Calculated properties

r2SCAN gives Mn2Co3Ge in P-3m1 a N(E) within ~0.4 eV of E$_{F}$ of 0.505 states/eV per atom, a spin polarisation near the Fermi level of 59.86 % and a highest spin magnetic moment among all atomic sites of 3.232 μB.